1. amorphous HfO2/amorphous In2O3 heterostructure, In atom (bonded to 5 O at 2.08 to 2.18 Å; 2.5 Å from the defect's centre; 1.3 Å into the amorphous In2O3 from the interface) at an O vacancy with 2 N in place of 2 O beside it (charge +6; 1.3 Å into the amorphous In2O3 from the interface) in a stack: HSE06 ΔSCF (remark: atoms' shifts narrowly missed their lab check; one small model of the interface; includes a wider rearrangement of the stack; an unsure alignment; atoms move off their sites) In 3d binding energy shift with respect to the same atom without the defect 0.57 eV
2. non-crystalline In-Ga oxide of metal composition In:Ga = 1:2, metal with a share of the trapped electrons at interstitial H (charge -1; with two electrons trapped on metals): LAK ΔSCF on r2SCAN geometries (remark: not checked against measurements; a learned potential made the glass; without the cell's charged background, about 0.2 eV higher per unit of positive charge; some sites may ionize in a larger cell; some sites aren't minima in HSE06; most sites include a lasting rearrangement of the glass; most sites are probably less stable than at charge +1) mean shift in In 3d core-electron binding energy (ΔCEBE) across 40 sites where the atom is indium, measured from that element's average in the defect-free film -0.42 eV, lowest In 3d binding energy shift among 40 In sites with respect to the In average in the defect-free film -0.99 eV, XPS binding-energy shift of In 3d from the indium average in the defect-free film (highest value among 40 sites where the probed atom is In) 0.32 eV, mean In 3d core-level binding-energy shift over the 6 sites bonded to 3 O (relative to the In mean in the defect-free film) -0.29 eV, mean In 3d core-level binding-energy shift over the 22 sites bonded to 4 O (relative to the In mean in the defect-free film) -0.44 eV, mean In 3d core-level binding-energy shift over the 10 sites bonded to 5 O (relative to the In mean in the defect-free film) -0.47 eV
3. amorphous phase of In-Ga-Zn-O with 2:1:1 cation stoichiometry, In atom (with a share of the trapped electrons; neighbours O at 2.17, 2.20, 2.22, 2.24 and 2.32 Å; nearest metal In at 2.78 Å; 3.2 Å from the defect) at interstitial H (charge -1; as a hydroxyl; nearest metals In at 2.4 Å, Ga at 2.5 Å, In at 2.8 Å, In at 2.8 Å and In at 3.2 Å): HSE06 ΔSCF on r2SCAN geometries (remark: not checked against measurements; a learned potential made the glass; it may ionize in a larger cell; metals trap two of the electrons, and in HSE06 such forms are almost never as stable as charge +1; includes a lasting rearrangement of the glass; without the cell's charged background, about 0.2 eV higher per unit of positive charge) In 3d XPS binding energy shift vs. the mean over In atoms in the defect-free film -0.83 eV
4. amorphous phase of In-Ga-Zn-O with 1:4:1 cation stoichiometry, In atom (with a share of the trapped electrons; neighbours O at 2.16, 2.17, 2.24 and 2.31 Å; nearest metal Ga at 2.94 Å; 1.8 Å from the defect) at an O vacancy holding one H (charge -1; as H on metal; the missing O was bonded to 1 In and 2 Ga; nearest metals In at 1.8 Å, Ga at 1.8 Å, Ga at 2.4 Å, Ga at 3.2 Å and Ga at 3.3 Å): LAK ΔSCF on r2SCAN geometries (remark: not checked against measurements; a learned potential made the glass; metals trap two of the electrons, and in HSE06 such forms are almost never as stable as charge +1; without the cell's charged background, about 0.2 eV higher per unit of positive charge) In 3d XPS binding energy shift vs. the mean over In atoms in the defect-free film -0.59 eV
5. amorphous In-Zn oxide (In:Zn = 2:1), In atom (with a share of the trapped electrons; neighbours O at 2.12, 2.14, 2.21, 2.21 and 2.38 Å; nearest metal In at 2.81 Å; 4.39 Å from the defect) at interstitial H (charge -1; as a hydroxyl; nearest metals In at 2.4 Å, In at 2.5 Å, In at 2.6 Å, Zn at 2.6 Å and In at 2.9 Å): r2SCAN ΔSCF (remark: not checked against measurements; a learned potential made the glass; the structure isn't a minimum in HSE06; it may ionize in a larger cell; metals trap two of the electrons, and in HSE06 such forms are almost never as stable as charge +1; includes a lasting rearrangement of the glass; without the cell's charged background, about 0.2 eV higher per unit of positive charge) In 3d XPS binding energy shift vs. the mean over In atoms in the defect-free film -0.57 eV
6. amorphous In-Ga oxide (In:Ga = 1:1), In atom (neighbours O at 2.09, 2.11, 2.25 and 2.35 Å; H at 1.73 Å; nearest metal In at 3.15 Å; 1.73 Å from the defect) at an O vacancy with one H 2.5 Å away (charge -1; as H on metal; the missing O was bonded to 3 In; the metals nearest to the vacant site are In at 1.6 Å, In at 1.9 Å, In at 2.2 Å, Ga at 3.2 Å and In at 3.5 Å): HSE06 ΔSCF on r2SCAN geometries (remark: not checked against measurements; a learned potential made the glass; metals trap two of the electrons, and in HSE06 such forms are almost never as stable as charge +1; without the cell's charged background, about 0.2 eV higher per unit of positive charge) In 3d XPS binding energy shift vs. the mean over In atoms in the defect-free film -0.33 eV
7. non-crystalline In-Zn oxide of metal composition In:Zn = 1:3, In atom (neighbours O at 2.09, 2.13, 2.20, 2.21, 2.28 and 2.47 Å; nearest metal Zn at 3.05 Å), defect-free, quenched sample 7: LAK ΔSCF on r2SCAN geometries (remark: not checked against measurements; a learned potential made the glass) In 3d XPS binding energy shift vs. the mean over In atoms in the defect-free film 0.10 eV
8. amorphous phase of In-Ga-Zn-O with 5:1:3 cation stoichiometry, In atom (with a share of the trapped electrons; neighbours O at 2.16, 2.18, 2.23 and 2.28 Å; nearest metal Ga at 2.86 Å; 2.08 Å from the defect) at an O vacancy holding one H (charge -1; as H on metal; the missing O was bonded to 2 In, 1 Ga and 1 Zn; nearest metals Ga at 1.8 Å, In at 2.1 Å, In at 2.2 Å, Zn at 2.2 Å and In at 3.5 Å): r2SCAN ΔSCF (remark: not checked against measurements; a learned potential made the glass; it may ionize in a larger cell; metals trap two of the electrons, and in HSE06 such forms are almost never as stable as charge +1; without the cell's charged background, about 0.2 eV higher per unit of positive charge) In 3d XPS binding energy shift vs. the mean over In atoms in the defect-free film -0.56 eV